Calculated properties

compound, symmetry, system, functional, remark, result
Ba2Ru2AsP, #74, -, BEEF-vdW, doubtful: it includes the strain energy of another functional's geometry, heat of formation -0.74 eV per atom
Mg2SiGeO6, #12, -, r²SCAN, -, heat of formation -2.56 eV per atom
Ba2MgF6, -, "(100) film, about 8 Å thick (on the ordered crystal's own axes), with H for the outermost F", GGA-PBEsol, -, calculated direct band gap 3.542 eV
BaNiGe, Pnma, -, r2SCAN+rVV10, -, electronic DOS in a window of about ±0.4 eV centered on the Fermi energy 0.563 states/eV per atom
(10-10) La3Pt2NiIn3 surface, #189, 19.7 Å thick film, r²SCAN, -, electronic DOS in a window of about ±0.2 eV centered on the Fermi energy 0.774 states/eV per atom
PuZnPd, #74, -, DFT-LDA, -, net spin moment 1.85 Bohr magnetons per atom
(110) Mo2Pd3 surface, #139, 3.8 Å thick film, GGA-PBEsol, -, work function Φ 4.69 eV
KNaMoO2F4, P4/nmm, "(100) surface, 12.0 Å film", DFT-LDA, "doubtful: the cells may differ in a second way, such as a distortion that only some of them made, so their differences needn't come from the stated change", ionization potential 7.26 eV
HfZr2MoC4, #2, "N atom occupying a C lattice site (next to 2 Hf, 1 Mo and 3 Zr), 1 of 16 replaced", r2SCAN+SOC, -, electronic DOS in a window of about ±0.4 eV centered on the Fermi energy 0.315 states/eV per atom
MgCuPI, #25, -, GGA-PBEsol, -, electronic DOS in a window of about ±0.4 eV centered on the Fermi energy 0.461 states/eV per atom; Hill-averaged shear modulus G_H 7.01 GPa; Hill-averaged Young's modulus 19.94 GPa; Voigt-Reuss-Hill Poisson ratio ν_VRH 0.423
Pt8Ni, I4/mmm, "(100) surface, 4.1 Å film", GGA-PBEsol, -, surface formation energy 2.47 J/m^2
Pt2Pd2Ni5, C2/m, "(100) surface, 20.8 Å film", N12, -, electronic DOS in a window of about ±0.2 eV centered on the Fermi energy 1.638 states/eV per atom; spin polarization ratio near the Fermi energy -59.02 %; highest spin magnetic moment among all atomic sites 0.696 Bohr magnetons
BaLaNO, #26, -, r2SCAN+D4, doubtful: it relaxed to a cell whose proportions differ from the given one's by over 8%, static dielectric constant κ 15.1
(010) Ba5RhAu2 surface, #55, 13.4 Å thick film, HSE, doubtful: it includes the strain energy of another functional's geometry, surface formation energy 0.20 J/m^2
Ti2RuSi2, #127, -, SG4, -, electronic DOS in a window of about ±0.4 eV centered on the Fermi energy 0.688 states/eV per atom
Mo2As3, #187, -, r²SCAN, -, electronic DOS in a window of about ±0.4 eV centered on the Fermi energy 0.275 states/eV per atom
Cd6S2SeTe3, #156, "neutral Te antisite on the Cd site (site 2 of 6), simulation box of 36 atoms", HSE, -, average outward displacement of the defect's nearest neighbors 0.185 angstrom; max. displacement of host atoms 0.220 angstrom
zincblende zinc telluride, -, "Ga atom occupying a Zn lattice site, 3.7% Ga doping", GGA-PBEsol, doubtful, total spin magnetic moment of the cell 0.494 Bohr magnetons; highest spin magnetic moment among all atomic sites 0.088 Bohr magnetons
HfNiAuAl, P-3m1, "neutral Au vacancy, 32-atom cell, from the pure elements", MS-PBEl, doubtful: it includes the strain energy of another functional's geometry, energy of formation 2.16 eV
SrIr2B2, #70, "Al atom occupying a B lattice site, 1 of 12 replaced", PET-OMat-S (machine-learned potential), -, ΔE_sub 0.50 eV
(001) B1 zirconium mononitride surface, -, 15.9 Å thick film, DFT-LDA, -, electronic DOS in a window of about ±0.2 eV centered on the Fermi energy 0.339 states/eV per atom
(101) MgV2Ir3 surface, #123, 8.2 Å thick film, HSE, -, calculated bandgap energy 0.00 eV
NiNbO4, #12, -, GGA-PBEsol, -, average volume per atom 11.8 Å³ per atom
full-Heusler Co2FeAl, -, "Mn atom occupying a Co lattice site, 1 of 16 replaced", TM, doubtful: it includes the strain energy of another functional's geometry, ΔE_sub 1.15 eV
Ti5Zn4Al, P4/mmm, -, DFT-LDA, -, calculated bandgap energy 0.00 eV
(100) Fr5Br4I surface, #71, 7.9 Å thick film, r²SCAN, -, E_vac − E_CBM 1.51 eV
(010) CsAuS surface, #63, 8.4 Å thick film, GGA-PBEsol, -, surface formation energy 0.20 J/m^2
Zr2Ir2Cu2AlGa, #115, -, HSE, -, calculated bandgap energy 0.00 eV
In2GaAl3P6, #6, "neutral Al vacancy (site 1 of 3), simulation box of 24 atoms", mBEEF, "doubtful: the moment doesn't fit the electron count, so bands are partly filled on this k-mesh", calculated width of the largest electronic gap close to E_F 1.311 eV; calculated E_gap (HOMO-LUMO) 0.000 eV
YFePdSi2, I-4m2, "(100) surface, 5.9 Å film", HISS, doubtful, net spin moment 0.65 Bohr magnetons per atom
Ni2InGa2, -, "film, in (10-10) orientation,, thickness t ≈ 11 Å (ordered-cell indices), Al substitution at the outermost Ga sites", GGA-PBEsol, -, electronic DOS in a window of about ±0.2 eV centered on the Fermi energy 0.479 states/eV per atom
LaYIrZn, #216, "Gd atom occupying a La lattice site, 1 of 8 replaced", HSE, doubtful: it includes the strain energy of another functional's geometry, ΔE_sub -0.19 eV